Calculated properties

compound, symmetry, case, functional, result
AlSiTe3, R-3, "gap: HSE06, wavelength: 589, thickness: 500", r2SCAN+rVV10, computed Kane energy at the minimum direct band gap 0.12 eV
NaSrCl3, R-3, -, DD-r2SCANH with spin-orbit coupling, "smallest vertical gap relative to the band gap Eg, both from DD-r2SCANH 0.00 eV"
Mg2PbN, P63/mmc, -, DFT (r2SCAN), mean atomic volume 17.6 A^3/atom
Ge3O4F4, P2/m, -, r2SCAN+rVV10, modulus of rigidity 48 GPa; elastic modulus (E) 120 GPa